Simulation summary

Formula  Symmetry  System  Theory  Result
rhombohedral CaHf<sub>4</sub>S<sub>8</sub>  R-3m  (0001) slab, top layer half a plane of Ca, then 4 S  DFT (r2SCAN)  surface formation energy 0.37 J/m2
tetragonal CaCu<sub>4</sub>P<sub>2</sub>  P4<sub>2</sub>/mnm  (110) slab, top layer Ca<sub>2</sub>P<sub>2</sub>, then 2 Cu  DFT (r2SCAN)  E<sub>vac</sub> − E<sub>F</sub> 3.05 eV